DFT results

Within PET-OMat-S (machine-learned potential), a neutral interstitial carbon atom in RhCo3 (space group P63/mmc) (24-atom supercell, Co-rich conditions) is found to have a defect formation enthalpy ΔH_f of 0.83 eV.
A neutral Zr-on-In antisite (next to 6 In, 4 Ti and 2 Zr) in ZrTi2In5 (space group I4/mmm) (32-atom cell, from the pure elements) was studied in PET-MAD-S 1.6 (machine-learned potential), where its defect formation enthalpy ΔH_f equals 0.35 eV.
A neutral As-on-Ni antisite in NiZnAs (space group F-43m) (24-atom cell, from the pure elements) was studied in r²SCAN, where its defect formation enthalpy ΔH_f equals 1.96 eV.
A neutral molybdenum vacancy defect in NbW3MoC5 (space group P3m1) (40-atom supercell, referenced to the pure elements) was studied in r²SCAN, where its defect formation enthalpy ΔH_f equals 5.95 eV.
A neutral titanium vacancy defect in Ti2TaB6 (space group P-31m) (54-atom supercell, referenced to the pure elements) was studied in optB88-vdW (remark: doubtful: it includes the strain energy of another functional's geometry), where its defect formation enthalpy ΔH_f equals 3.30 eV.
Within vdW-DF-cx, a neutral copper vacancy defect in Pt2CuAl2 (space group P4/mbm) (30-atom supercell, referenced to the pure elements) (remark: doubtful: it includes the strain energy of another functional's geometry) is found to have a defect formation enthalpy ΔH_f of 0.71 eV.
Within rVV10, a neutral chlorine-on-germanium antisite in MnGeCl4 (space group C2/m) (36-atom supercell, referenced to the pure elements) (remark: doubtful: the cell isn't fully relaxed) is found to have a defect formation enthalpy ΔH_f of 2.97 eV.
A neutral indium vacancy defect (site 6 of 6) in ZnIn6GeN8 (space group Pm) (32-atom supercell, referenced to the pure elements) was studied in PET-OMat-S+D3(BJ) (machine-learned potential), where its defect formation enthalpy ΔH_f equals 6.12 eV.
A neutral carbon interstitial in Hf2Ta2C3 (space group P-1) (35-atom supercell, referenced to the pure elements) was studied in r²SCAN, where its defect formation enthalpy ΔH_f equals -1.16 eV.
Within vdW-DF2, a neutral zinc-on-magnesium antisite (site 3 of 3) in Mg3Cd2Zn3O8 (space group P3m1) (48-atom supercell, referenced to the pure elements) (remark: doubtful: it includes the strain energy of another functional's geometry) is found to have a defect formation enthalpy ΔH_f of 2.88 eV.
Within HSE, a neutral interstitial hydrogen atom in VMo2 (space group I4/mmm) (27-atom supercell, Mo-rich conditions) (remark: doubtful: it includes the strain energy of another functional's geometry) is found to have a defect formation enthalpy ΔH_f of -0.07 eV.
A neutral N interstitial in Ta3MoS6Se2 (space group Imm2) (24-atom cell, from the pure elements) was studied in DFT-LDA (remark: doubtful: it includes the strain energy of another functional's geometry), where its defect formation enthalpy ΔH_f equals 0.36 eV.
Within DFT-LDA, a neutral tellurium vacancy defect (site 6 of 6) in CdHgZnTe3 (space group P3m1) (36-atom supercell, referenced to the pure elements) (remark: doubtful: it includes the strain energy of another functional's geometry) is found to have a defect formation enthalpy ΔH_f of 2.84 eV.
Within PET-MAD-S 1.6 (machine-learned potential), a neutral W-on-Ir antisite (site 3 of 4) in W2Ir9Pt (space group P4/mmm) (48-atom cell, from the pure elements) is found to have a defect formation enthalpy ΔH_f of 0.69 eV.
A neutral H interstitial in La2TiIr4Ge3 (space group P-4m2) (30-atom cell, from the pure elements) was studied in AM05 (remark: doubtful: it includes the strain energy of another functional's geometry), where its defect formation enthalpy ΔH_f equals -0.21 eV.
A neutral O vacancy (site 2 of 2) in ScSi2TaO8 (space group I-4) (24-atom cell, from the pure elements) was studied in MACE-MPA-0 (machine-learned potential), where its defect formation enthalpy ΔH_f equals 5.76 eV.
Within GGA-PBEsol, a neutral Y vacancy (site 1 of 3) in Y5ZrSb6 (space group C2/m) (36-atom cell, from the pure elements) (remark: doubtful) is found to have a defect formation enthalpy ΔH_f of 3.89 eV.
A neutral mercury-on-selenium antisite (site 3 of 4) in HgZn5Se6 (space group R3) (24-atom supercell, referenced to the pure elements) was studied in DFT-LDA (remark: doubtful: it includes the strain energy of another functional's geometry), where its defect formation enthalpy ΔH_f equals 4.23 eV.
Within HSE, a neutral carbon vacancy defect (next to 3 Hf, 2 Nb and 1 Ta) in Hf3Ta2NbC6 (space group P-1) (24-atom supercell, referenced to the pure elements) (remark: doubtful: it includes the strain energy of another functional's geometry) is found to have a defect formation enthalpy ΔH_f of 1.19 eV.
Within MACE-MPA-0 (machine-learned potential), a neutral Co vacancy (next to 8 Co and 4 Ni) in MnCo5Ni2 (space group P4/mmm) (32-atom cell, from the pure elements) is found to have a defect formation enthalpy ΔH_f of 1.67 eV.
Within AM05, a neutral Y-on-Mg antisite (next to 10 Mg, 1 Mn and 1 Y) in Mg14YMn (space group P-6m2) (32-atom cell, from the pure elements) (remark: doubtful: it includes the strain energy of another functional's geometry) is found to have a defect formation enthalpy ΔH_f of -0.02 eV.
Within r²SCAN, a neutral interstitial hydrogen atom in Ca2AuO2Br (space group R-3m) (24-atom supercell, referenced to the pure elements) is found to have a defect formation enthalpy ΔH_f of 1.22 eV.
A neutral Si vacancy (next to 4 Si) in a sheet of Si2Se (24-atom cell, Se-rich) was studied in GGA-PBEsol, where its defect formation enthalpy ΔH_f equals 1.80 eV.
A neutral Mg-on-Zr antisite (site 2 of 2) in MgZr3 (space group Pmmn) (32-atom cell, Mg-rich) was studied in r²SCAN, where its defect formation enthalpy ΔH_f equals 0.42 eV.